Relaxed structures from a DFT study of the reaction Et* + H* → C2H6 (ligand's removal by adsorbed hydrogen; following C2H6 → Et* + H*) on bare Ta(110)

They can include metastable forms and reference structures, such as a clean host or a free molecule. Learned potentials proposed many of the starting structures, and made any amorphous part.

A slab (C2H6Ta64), relaxed in r2SCAN+rVV10 with the first 32 atoms held:
72
Lattice="11.4097 0 0 -3.8032 10.7572 0 0 0 22.5" pbc="T T F"
Ta 0.951 1.345 6
Ta 3.803 1.345 6
Ta 6.656 1.345 6
Ta 9.508 1.345 6
Ta 0 4.034 6
Ta 2.852 4.034 6
Ta 5.705 4.034 6
Ta 8.557 4.034 6
Ta -0.951 6.723 6
Ta 1.902 6.723 6
Ta 4.754 6.723 6
Ta 7.606 6.723 6
Ta -1.902 9.412 6
Ta 0.951 9.412 6
Ta 3.803 9.412 6
Ta 6.656 9.412 6
Ta 0 0 8.329
Ta 2.852 0 8.329
Ta 5.705 0 8.329
Ta 8.557 0 8.329
Ta -0.951 2.689 8.329
Ta 1.902 2.689 8.329
Ta 4.754 2.689 8.329
Ta 7.606 2.689 8.329
Ta -1.902 5.379 8.329
Ta 0.951 5.379 8.329
Ta 3.803 5.379 8.329
Ta 6.656 5.379 8.329
Ta -2.852 8.068 8.329
Ta 0 8.068 8.329
Ta 2.852 8.068 8.329
Ta 5.705 8.068 8.329
Ta 0.953 1.348 10.644
Ta 3.805 1.343 10.649
Ta 6.658 1.341 10.643
Ta 9.503 1.347 10.637
Ta 5.713 4.027 10.649
Ta 8.555 4.021 10.625
Ta 4.76 6.716 10.644
Ta 0.958 9.416 10.633
Ta 3.794 9.411 10.632
Ta 6.644 9.418 10.647
Ta 0.002 4.04 10.666
Ta 2.862 4.028 10.658
Ta -0.946 6.719 10.687
Ta 1.904 6.727 10.659
Ta 7.612 6.718 10.652
Ta -1.9 9.41 10.654
Ta 2.841 0.002 12.896
Ta 11.392 0.031 12.885
Ta 4.805 2.641 12.901
Ta -0.944 2.699 12.867
Ta 1.944 2.656 12.886
Ta 7.625 2.696 12.889
Ta 3.873 5.324 12.875
Ta 6.691 5.376 12.901
Ta 9.502 5.351 12.931
Ta 2.85 8.045 12.901
Ta -0.015 8.092 12.916
Ta 5.679 8.066 12.886
Ta 8.467 8.118 12.874
Ta 1.89 10.732 12.889
Ta 4.734 10.75 12.871
Ta 0.96 5.39 13.04
H 2.525 6.343 13.93
C -0.442 6.364 14.634
H -1.52 6.098 14.884
H -0.438 7.436 14.976
H 1.157 4.817 15.076
C 0.461 5.57 15.581
H -0.119 4.92 16.236
H 1.121 6.212 16.164

A slab (C2H6Ta64), relaxed in r2SCAN+rVV10 with the first 32 atoms held:
72
Lattice="11.4097 0 0 -3.8032 10.7572 0 0 0 22.5" pbc="T T F"
Ta 0.951 1.345 6
Ta 3.803 1.345 6
Ta 6.656 1.345 6
Ta 9.508 1.345 6
Ta 0 4.034 6
Ta 2.852 4.034 6
Ta 5.705 4.034 6
Ta 8.557 4.034 6
Ta -0.951 6.723 6
Ta 1.902 6.723 6
Ta 4.754 6.723 6
Ta 7.606 6.723 6
Ta -1.902 9.412 6
Ta 0.951 9.412 6
Ta 3.803 9.412 6
Ta 6.656 9.412 6
Ta 0 0 8.329
Ta 2.852 0 8.329
Ta 5.705 0 8.329
Ta 8.557 0 8.329
Ta -0.951 2.689 8.329
Ta 1.902 2.689 8.329
Ta 4.754 2.689 8.329
Ta 7.606 2.689 8.329
Ta -1.902 5.379 8.329
Ta 0.951 5.379 8.329
Ta 3.803 5.379 8.329
Ta 6.656 5.379 8.329
Ta -2.852 8.068 8.329
Ta 0 8.068 8.329
Ta 2.852 8.068 8.329
Ta 5.705 8.068 8.329
Ta 0.951 1.345 10.642
Ta 6.659 1.337 10.642
Ta -0.951 6.723 10.641
Ta 1.901 6.717 10.644
Ta 4.748 6.723 10.645
Ta 7.606 6.722 10.65
Ta -1.912 9.419 10.649
Ta 0.947 9.41 10.644
Ta 3.796 9.403 10.641
Ta 6.643 9.419 10.636
Ta 3.805 1.339 10.653
Ta 9.518 1.351 10.667
Ta 0.012 4.037 10.664
Ta 2.859 4.029 10.651
Ta 5.715 4.026 10.654
Ta 8.574 4.025 10.654
Ta 11.405 0.004 12.86
Ta 1.952 2.638 12.914
Ta 4.789 2.642 12.905
Ta 7.615 2.682 12.883
Ta 3.871 5.331 12.864
Ta 6.648 5.389 12.898
Ta 9.449 5.424 12.854
Ta 2.817 8.014 12.914
Ta -0.037 8.071 12.878
Ta 5.685 8.077 12.881
Ta 8.517 8.101 12.9
Ta 1.921 10.74 12.888
Ta -0.942 10.752 12.906
Ta 4.748 10.752 12.86
Ta -0.887 2.74 13.047
Ta 0.944 5.381 12.988
H 1.32 7.095 13.986
C 0.623 3.602 14.683
H 9.964 2.667 15.029
H 1.552 3.076 15.024
H 0.811 4.669 14.998
C -0.528 3.111 15.559
H -0.973 3.919 16.139
H -0.221 2.297 16.215

A slab (C2H6Ta64), relaxed in r2SCAN+rVV10 with the first 32 atoms held:
72
Lattice="11.4097 0 0 -3.8032 10.7572 0 0 0 22.5" pbc="T T F"
Ta 0.951 1.345 6
Ta 3.803 1.345 6
Ta 6.656 1.345 6
Ta 9.508 1.345 6
Ta 0 4.034 6
Ta 2.852 4.034 6
Ta 5.705 4.034 6
Ta 8.557 4.034 6
Ta -0.951 6.723 6
Ta 1.902 6.723 6
Ta 4.754 6.723 6
Ta 7.606 6.723 6
Ta -1.902 9.412 6
Ta 0.951 9.412 6
Ta 3.803 9.412 6
Ta 6.656 9.412 6
Ta 0 0 8.329
Ta 2.852 0 8.329
Ta 5.705 0 8.329
Ta 8.557 0 8.329
Ta -0.951 2.689 8.329
Ta 1.902 2.689 8.329
Ta 4.754 2.689 8.329
Ta 7.606 2.689 8.329
Ta -1.902 5.379 8.329
Ta 0.951 5.379 8.329
Ta 3.803 5.379 8.329
Ta 6.656 5.379 8.329
Ta -2.852 8.068 8.329
Ta 0 8.068 8.329
Ta 2.852 8.068 8.329
Ta 5.705 8.068 8.329
Ta 6.642 1.347 10.641
Ta 9.5 1.347 10.648
Ta 0 4.038 10.647
Ta 2.854 4.036 10.645
Ta 5.709 4.035 10.64
Ta 8.555 4.039 10.642
Ta -0.947 6.726 10.65
Ta 4.767 6.716 10.647
Ta 7.609 6.722 10.632
Ta 3.806 9.41 10.645
Ta 6.659 9.407 10.645
Ta 0.953 1.347 10.658
Ta 3.796 1.34 10.665
Ta 1.91 6.719 10.653
Ta -1.902 9.412 10.667
Ta 0.948 9.415 10.661
Ta 8.522 0 12.888
Ta 11.318 0.042 12.864
Ta 1.885 2.727 12.89
Ta 4.74 2.676 12.866
Ta 7.583 2.684 12.879
Ta 10.427 2.729 12.891
Ta 3.848 5.345 12.9
Ta -1.881 5.378 12.871
Ta 0.968 5.364 12.898
Ta 6.68 5.395 12.88
Ta 2.915 8.03 12.881
Ta -2.848 8.111 12.925
Ta 5.75 8.059 12.901
Ta 1.891 10.73 12.903
Ta 0.073 8.068 12.959
Ta -1.035 10.753 13.022
H 1.554 9 13.977
C -1.349 9.019 14.647
H 2.845 0.486 15.033
H -0.552 8.292 14.983
H -2.294 8.494 14.97
C -1.222 10.25 15.543
H -2.153 10.476 16.061
H -0.406 10.149 16.26

A slab (C2H6Ta64), relaxed in r2SCAN+rVV10 with the first 32 atoms held:
72
Lattice="11.4097 0 0 -3.8032 10.7572 0 0 0 22.5" pbc="T T F"
Ta 0.951 1.345 6
Ta 3.803 1.345 6
Ta 6.656 1.345 6
Ta 9.508 1.345 6
Ta 0 4.034 6
Ta 2.852 4.034 6
Ta 5.705 4.034 6
Ta 8.557 4.034 6
Ta -0.951 6.723 6
Ta 1.902 6.723 6
Ta 4.754 6.723 6
Ta 7.606 6.723 6
Ta -1.902 9.412 6
Ta 0.951 9.412 6
Ta 3.803 9.412 6
Ta 6.656 9.412 6
Ta 0 0 8.329
Ta 2.852 0 8.329
Ta 5.705 0 8.329
Ta 8.557 0 8.329
Ta -0.951 2.689 8.329
Ta 1.902 2.689 8.329
Ta 4.754 2.689 8.329
Ta 7.606 2.689 8.329
Ta -1.902 5.379 8.329
Ta 0.951 5.379 8.329
Ta 3.803 5.379 8.329
Ta 6.656 5.379 8.329
Ta -2.852 8.068 8.329
Ta 0 8.068 8.329
Ta 2.852 8.068 8.329
Ta 5.705 8.068 8.329
Ta 0.939 1.35 10.646
Ta 6.663 1.349 10.633
Ta 9.499 1.343 10.632
Ta -0.005 4.036 10.638
Ta 2.854 4.037 10.644
Ta 5.706 4.031 10.649
Ta 8.56 4.031 10.644
Ta -0.953 6.711 10.624
Ta 7.615 6.718 10.649
Ta 6.662 9.405 10.644
Ta 3.804 1.342 10.654
Ta 1.904 6.73 10.665
Ta 4.763 6.717 10.658
Ta -1.896 9.408 10.651
Ta 0.955 9.408 10.686
Ta 3.805 9.416 10.659
Ta 5.69 0.024 12.915
Ta 11.386 -0.001 12.884
Ta 2.762 0.051 12.877
Ta 1.883 2.719 12.884
Ta 4.741 2.691 12.896
Ta 7.595 2.665 12.887
Ta 10.437 2.68 12.87
Ta 3.844 5.346 12.886
Ta 6.705 5.329 12.9
Ta -1.88 5.386 12.889
Ta 0.959 5.39 12.867
Ta -0.008 8.037 12.93
Ta 5.774 8.013 12.874
Ta -2.818 8.068 12.901
Ta 4.748 10.734 12.901
Ta 2.861 8.079 13.041
H 4.425 9.03 13.931
C 1.456 9.056 14.63
H 0.377 8.792 14.878
H 1.461 10.129 14.971
H 3.052 7.509 15.077
C 2.356 8.263 15.581
H 1.774 7.613 16.234
H 3.015 8.905 16.164

A slab (C2H6Ta64), relaxed in r2SCAN+rVV10 with the first 32 atoms held:
72
Lattice="11.4097 0 0 -3.8032 10.7572 0 0 0 25" pbc="T T F"
Ta 0.951 1.345 6
Ta 3.803 1.345 6
Ta 6.656 1.345 6
Ta 9.508 1.345 6
Ta 0 4.034 6
Ta 2.852 4.034 6
Ta 5.705 4.034 6
Ta 8.557 4.034 6
Ta -0.951 6.723 6
Ta 1.902 6.723 6
Ta 4.754 6.723 6
Ta 7.606 6.723 6
Ta -1.902 9.412 6
Ta 0.951 9.412 6
Ta 3.803 9.412 6
Ta 6.656 9.412 6
Ta 0 0 8.329
Ta 2.852 0 8.329
Ta 5.705 0 8.329
Ta 8.557 0 8.329
Ta -0.951 2.689 8.329
Ta 1.902 2.689 8.329
Ta 4.754 2.689 8.329
Ta 7.606 2.689 8.329
Ta -1.902 5.379 8.329
Ta 0.951 5.379 8.329
Ta 3.803 5.379 8.329
Ta 6.656 5.379 8.329
Ta -2.852 8.068 8.329
Ta 0 8.068 8.329
Ta 2.852 8.068 8.329
Ta 5.705 8.068 8.329
Ta 6.642 1.346 10.641
Ta 9.5 1.347 10.648
Ta -0.001 4.037 10.646
Ta 2.855 4.036 10.645
Ta 5.71 4.035 10.639
Ta 8.555 4.039 10.641
Ta -0.947 6.726 10.649
Ta 4.768 6.715 10.645
Ta 7.61 6.722 10.632
Ta 3.806 9.41 10.645
Ta 6.659 9.406 10.645
Ta 0.953 1.347 10.657
Ta 3.795 1.34 10.666
Ta 1.91 6.719 10.653
Ta -1.902 9.412 10.668
Ta 0.949 9.414 10.661
Ta 8.52 0 12.889
Ta 11.32 0.04 12.86
Ta 1.887 2.726 12.887
Ta 4.739 2.677 12.866
Ta 7.586 2.685 12.876
Ta 10.43 2.726 12.89
Ta 3.85 5.346 12.898
Ta -1.879 5.374 12.869
Ta 0.969 5.364 12.898
Ta 6.68 5.395 12.879
Ta 2.915 8.031 12.884
Ta -2.844 8.113 12.926
Ta 5.751 8.058 12.897
Ta 1.892 10.729 12.904
Ta 0.075 8.063 12.958
Ta -1.034 10.751 13.023
H 1.552 9 13.979
C -1.346 9.012 14.646
H 2.906 0.463 15.039
H -0.55 8.277 14.973
H -2.291 8.493 14.976
C -1.202 10.238 15.545
H -2.134 10.49 16.049
H -0.4 10.115 16.275
